Calculated properties

HSE06 + spin-orbit coupling gives LaAg2BiS4 [#10] a 600 K thermoelectric power (TEP) without doping of 146 uV/K and a 900 K thermoelectric power (TEP) without doping of 137 uV/K.